{"compound": "GaRh₂Ta (110) surface", "space_group": "P4/mmm", "system": "t_film = 8.1 Å", "method": "LDA", "mean density of states in a window of roughly ±0.2 eV centred on EF [states/eV per atom]": 0.751}
{"compound": "Au₄BaAs₂", "system": "(100) thin film, ~12 Å thick, indexed on the ordered crystal's axes, outermost Au replaced by Cu", "method": "BEEF-vdW", "mean density of states in a window of roughly ±0.2 eV centred on EF [states/eV per atom]": 0.378}
{"compound": "TaHfSi (001) surface", "space_group": "I4/mmm", "system": "t_film = 7.2 Å", "method": "HSE06", "mean density of states in a window of roughly ±0.2 eV centred on EF [states/eV per atom]": 0.445}
{"compound": "Zn₂TiMg", "space_group": "Fm3̄m", "method": "HSE12", "mean density of states in a window of roughly ±0.2 eV centred on EF [states/eV per atom]": 0.356, "average vF [10⁵ m/s]": 5.393}
{"compound": "Co₅TaTi₄ (110) surface", "space_group": "P4/mmm", "system": "t_film = 8.2 Å", "method": "PBEsol", "mean density of states in a window of roughly ±0.2 eV centred on EF [states/eV per atom]": 0.828, "spin polarisation in the vicinity of the Fermi level [%]": 8.25, "largest on-site spin moment [μB]": 0.383}
{"compound": "AlZn₃Ca₂", "space_group": "Cm", "method": "optB86b-vdW", "mean density of states in a window of roughly ±0.2 eV centred on EF [states/eV per atom]": 0.469}
{"compound": "face-centered cubic Ni (110) surface", "system": "t_film = 6.1 Å", "method": "r²SCAN", "mean density of states in a window of roughly ±0.2 eV centred on EF [states/eV per atom]": 1.431, "spin polarisation in the vicinity of the Fermi level [%]": -80.32, "largest on-site spin moment [μB]": 0.832}
{"compound": "NiRh₅Ir₄ (110) surface", "space_group": "P4/mmm", "system": "t_film = 7.6 Å", "method": "HSE06", "mean density of states in a window of roughly ±0.2 eV centred on EF [states/eV per atom]": 0.638, "spin polarisation in the vicinity of the Fermi level [%]": -14.73, "largest on-site spin moment [μB]": 1.357}
{"compound": "CaGe₂", "system": "(112̄0) thin film, thickness of about 10 Å, with substitution of the outermost Ca by Ba", "method": "MS-PBEl", "mean density of states in a window of roughly ±0.2 eV centred on EF [states/eV per atom]": 0.432}
{"compound": "Ti₅GeSb₂ (101) surface", "space_group": "I4/mcm", "system": "t_film = 11.5 Å", "method": "LDA", "mean density of states in a window of roughly ±0.2 eV centred on EF [states/eV per atom]": 1.156}
{"compound": "InAg₃ (100) surface", "space_group": "Pmmn", "system": "t_film = 7.1 Å", "method": "LDA", "mean density of states in a window of roughly ±0.2 eV centred on EF [states/eV per atom]": 0.475}
{"compound": "Sn₂CuPdLa (100) surface", "space_group": "P4/nmm", "system": "t_film = 4.5 Å", "method": "HISS", "mean density of states in a window of roughly ±0.2 eV centred on EF [states/eV per atom]": 0.553}
{"compound": "Rh₅V (010) surface", "space_group": "Cmmm", "system": "t_film = 16.9 Å", "method": "LDA (VWN)", "mean density of states in a window of roughly ±0.2 eV centred on EF [states/eV per atom]": 0.958}
{"compound": "MoNbCr₂N₄", "space_group": "P3m1", "method": "r²SCAN", "mean density of states in a window of roughly ±0.2 eV centred on EF [states/eV per atom]": 0.487, "polycrystalline shear modulus in the Voigt-Reuss-Hill approximation [GPa]": 223.3, "VRH-averaged elastic modulus E [GPa]": 552.2, "C11 [GPa]": 604.4, "C12 [GPa]": 195.7, "C13 [GPa]": 192.9}
{"compound": "In₅Zr₄Sc (110) surface", "space_group": "P4/mmm", "system": "t_film = 8.8 Å", "method": "HSE03", "mean density of states in a window of roughly ±0.2 eV centred on EF [states/eV per atom]": 0.852}
{"compound": "SnPd₂Ca", "system": "(100) thin film, ~8 Å thick, indexed on the ordered crystal's axes, outermost Sn replaced by Pb", "method": "vdW-DF3-opt2", "mean density of states in a window of roughly ±0.2 eV centred on EF [states/eV per atom]": 0.567}
{"compound": "HfPtAl", "space_group": "P-62m", "system": "(10-10) surface, 12.3 Å film", "method": "r²SCAN", "mean density of states in a window of roughly ±0.2 eV centred on EF [states/eV per atom]": 0.470}
{"compound": "Pu", "space_group": "Fddd", "method": "HSE06", "mean density of states in a window of roughly ±0.2 eV centred on EF [states/eV per atom]": 0.936, "average vF [10⁵ m/s]": 3.208}
{"compound": "Pb₂Ti₆O", "space_group": "P3̄m1", "method": "HSE06", "mean density of states in a window of roughly ±0.2 eV centred on EF [states/eV per atom]": 0.546}
{"compound": "Mn₄UP₂ (100) surface", "space_group": "P4₂/mnm", "system": "t_film = 10.4 Å", "method": "PBEsol", "remark": "doubtful: the cells may be in different spin or electronic states, so their differences needn't come from the stated change", "mean density of states in a window of roughly ±0.2 eV centred on EF [states/eV per atom]": 1.673}
{"compound": "Ga₅ZnLa₆ (001) surface", "space_group": "Immm", "system": "t_film = 7.9 Å", "method": "HSE06", "mean density of states in a window of roughly ±0.2 eV centred on EF [states/eV per atom]": 0.853}
{"compound": "ordered HfAs₀.₅P₀.₅ (112̄0) surface", "space_group": "P6₃/mmc", "system": "t_film = 9.2 Å", "method": "PBEsol", "mean density of states in a window of roughly ±0.2 eV centred on EF [states/eV per atom]": 0.465}
{"compound": "Rh₃BSn", "space_group": "P4/mbm", "method": "r2SCAN+SOC", "mean density of states in a window of roughly ±0.2 eV centred on EF [states/eV per atom]": 0.306}
{"compound": "Zr₃HfSb₂P₂ (112̄0) surface", "space_group": "P3m1", "system": "t_film = 3.8 Å", "method": "PBEsol", "mean density of states in a window of roughly ±0.2 eV centred on EF [states/eV per atom]": 0.541}